Computed values

DFT (r2SCAN) run on low-density amorphous InGaZnO4 (4.75 g/cm³), In atom (neighbours O at 2.08, 2.09 and 2.16 Å; nearest metal Ga at 3.32 Å; 2.11 Å from the defect) with the most spin in its sphere at an O vacancy (charge +1; the missing O was bonded to 2 In and 1 Zn; nearest metals In at 2.1 Å, Zn at 2.5 Å, In at 2.5 Å, Ga at 3.1 Å and Ga at 3.6 Å) (remark: not checked against measurements; a learned potential made the glass; this method's Ga and In couplings were 30 to 70% too small in two measured radicals; the isotropic part lacks core polarization; this form is never the stable one in HSE06) finished: isotropic hyperfine interaction with the indium-115 nucleus = 5150 MHz, principal ¹¹⁵In hyperfine coupling constant of least magnitude = 5056 MHz, middle eigenvalue of the In-115 hyperfine matrix (ordered by magnitude) = 5058 MHz, ¹¹⁵In hyperfine coupling tensor principal component (largest in magnitude) = 5335 MHz